Simulation summary

Within MEAM (force field), MnCo5 in P-62m is found to have a B$_0$ of 191 GPa.
Within HSE06+D3, LuScTe2BrCl in Pmm2 (+3% biaxial strain in the (001) plane, other dimensions held) (remark: without LO-TO splitting) is found to have a highest optical phonon frequency at Γ of 264 1/cm.